Crystal & Space group & System & Theory & Remark & Result & experiment \\
\hline
reaction Ru(C2H5)Cp(CO)2* → Ru(C2H5)(CO)2* + (Cp)* on Ru(0001) & - & - & harmonic transition-state theory on optB88-vdW//rev-vdW-DF2 & the same calculation in rev-vdW-DF2 missed its lab check on barriers; DFT didn't follow the whole path & log₁₀ of the forward rate constant k$_f$ (s⁻¹) at 200 °C 8.2; log₁₀ of the forward rate constant k$_f$ (s⁻¹) at 300 °C 9.1; log₁₀ of the forward rate constant k$_f$ (s⁻¹) at 400 °C 9.8; 300 °C reverse rate constant per site at unit coverages, log10(k/s⁻¹) -4.2; base-10 logarithm of the reactive sticking coefficient at 300 °C 0.0 & - \\
gaseous WO2(NMe2)2 & - & name: bis(dimethylamido)dioxotungsten & ωB97X-D3(BJ) & - & stockholder (Hirshfeld) charge on W 0.79 e; Hirshfeld charge q(O) per atom -0.38 e; Hirshfeld charge on each NMe2 ligand -0.02 e & - \\
Al(N(CH$_3$)$_2$)F$_2$ fragment on the aluminum-terminated Al$_3$Ti(110) surface & - & - & detailed balance with unit sticking on optB88-vdW//rev-vdW-DF2 & the same calculation in rev-vdW-DF2 missed its lab check on binding energies & log₁₀ of the desorption rate coefficient in s⁻¹ at 200 °C -7.9; log₁₀ of the desorption rate coefficient in s⁻¹ at 300 °C -3.4; log₁₀ of the desorption rate coefficient in s⁻¹ at 400 °C -0.2 & - \\
Si(111) surface with H termination & - & reaction PH3(g) + H* → PH2* + H2(g) (exchange with a surface group; the two bonds swap partners) at a surface Si atom, periodic surface cell, 1.15 nm² & HSE06-D3(BJ)//r2SCAN+rVV10 & not checked against measurements & energy of adsorption before reaction, with negative values for bound states -0.20 eV; E(separated products) − E(separated reactants) -0.39 eV; reaction energy excluding product desorption (separated reactants to adsorbed products) -0.44 eV; ΔE$_{des}$ of the gaseous product 0.06 eV & - \\
Pt$_3$Ga & P4/mbm & - & r2SCAN & - & lattice parameter along the a axis 5.499 Å; c lattice constant 7.917 Å & a = 5.467, c = 7.892 Å (γ2', GaPt3 type) \\
disordered RuO2 layer on Ru(0001), with 3.8 OH per nm² (a model of ruthenium's native oxide) & - & pyridine adsorbed, 1.57 nm² cell & r2SCAN+rVV10 & includes a rearrangement of the surface; one patch of a glass that a learned potential made & shortest distance from the molecule's N to the surface's Ru 2.05 Å; sum of the Bader net atomic charges over the adsorbed molecule 0.25 e & - \\
gas-phase dissociative electron attachment e⁻ + AlMe2(NSi2H6) → AlMe2 + NSi2H6⁻ & - & - & ωB97M-V//ωB97X-D3(BJ) & not checked against measurements & minimum energy thermochemically required for the reaction at 0 K 2.07 eV & - \\
gas-phase ion-pair formation e⁻ + TaCl4(OPh) → TaCl3(OPh)⁺ + Cl⁻ + e⁻ & - & - & PBE0-D3(BJ)//ωB97X-D3(BJ) & not checked against measurements & minimum energy thermochemically required for the reaction at 0 K 6.76 eV & - \\
amorphous In-Ga-Zn oxide (In:Ga:Zn = 3:1:2) & - & O atom (neighbours Ga at 1.87 Å (which has 4 O), Zn at 1.96 Å (4 O), Zn at 2.04 Å (4 O), In at 2.17 Å (5 O)), defect-free, quenched sample 1 & r2SCAN & not checked against measurements; a learned potential made the glass & O 1s BE shift (initial state only) vs. mean O BE of the defect-free film 0.48 eV & - \\
Mo_6 cluster on hydroxylated α-Al$_2$O$_3$(0001) with 15.3 bridging OH groups per nm² & - & minimum-energy configuration found, non-reacted with the surface & PBEsol & the same calculation in r2SCAN+rVV10 missed its lab check; rests on an intact structure that is metastable against reacting with the surface & average adatom–adatom binding energy per atom of the cluster, isolated-adatom reference (positive = attractive) 3.79 eV; E_(N−1) + E$_1$ − E$_N$ (adsorbed clusters and isolated adatom) 5.01 eV; formation energy per atom relative to the bulk metal 2.90 eV; binding energy per atom relative to free atoms (positive = bound) 4.22 eV; ΔE of fission into supported clusters of size 4 and 2 5.17 eV; ΔE of fission into supported clusters of size 3 and 3 6.16 eV & - \\
an isolated pair of neutral O and Ti atoms & - & lowest electronic state found, the interaction energy over the bare nuclei's repulsion & scalar-relativistic r2SCAN & not checked against measurements & screening function at r = 0.4 Å 0.124; screening function at r = 0.45 Å 0.103; screening function at r = 0.5 Å 0.0844; screening function at r = 0.6 Å 0.0538 & - \\
single Ir adatom at a step along the close-packed direction of Ir(100) & - & - & transition-state theory on RPBE with r2SCAN+rVV10's prefactor & the same calculation in r2SCAN+rVV10 missed its lab check on barriers & step-edge diffusion hop rate per path along the lower side of the step at 25 °C 7.4e-05 s⁻¹; step-edge diffusion hop rate per path along the lower side of the step at 100 °C 0.17 s⁻¹; step-edge diffusion hop rate per path along the lower side of the step at 250 °C 1100 s⁻¹; step-edge diffusion hop rate per path along the lower side of the step at 400 °C 150000 s⁻¹ & - \\
AlN(10-10), with one NH2 on each top Al and one H on each top N, after replacing 2.2 NH2 per nm² by F & - & reaction NH2(surface) + 1/2 F2(g) → F(surface) + 1/2 N2(g) + H2(g), 0.93 nm^2 surface supercell & r2SCAN+rVV10 & not checked against measurements & mean reaction energy between zero coverage and this coverage -3.27 eV & - \\
hydroxylated monoclinic HfO2(-111), with 2.3 terminal OH and 2.3 bridging OH per nm² & - & surface O atom (bonded to 2 H and Hf; donating an H bond to O; 0.1 Å above the adsorbate-free surface's top heavy atom) beside intact adsorbed ZrCl4, coverage 0.76 per nm² & r2SCAN ΔSCF on r2SCAN+rVV10 geometries & its lab check passed, but had no case like this; at best metastable, as a reacted form is lower; a bond of the surface opens & O 1s BE (vs. E$_{vac}$ of the adsorbate-free surface, one-point calibration to experiment) 538.86 eV; O 1s core-level shift with respect to the substrate line 3.65 eV; O 1s core-level shift excluding final-state screening, relative to the same line of the substrate 1.79 eV; final-state contribution to the O 1s core-level shift relative to the substrate peak 1.86 eV & - \\
intralayer interstitial Ni in free-standing monolayer MoS$_2$ (2H phase) & - & - & r2SCAN+rVV10 & the same atoms are lower as another defect; such values missed their lab check & (+/0) charge transition level above the VBM 0.15 eV; (+/0) charge transition level below the CBM 1.61 eV; CTL (+1/0) w.r.t. vacuum -6.01 eV & - \\
Y-substituted wurtzite GaN (8.33% cation-site substitution) & - & σ = 0, monodomain, single SQS configuration, Ga$_{44}$Y$_4$N$_{48}$ & r2SCAN+rVV10 & not checked against measurements & piezoelectric tensor component e$_{33}$ 1.13 C/m²; piezoelectric tensor component e$_{31}$ -0.52 C/m²; piezoelectric tensor component e$_{15}$ -0.32 C/m²; e31,f -0.89 C/m² & - \\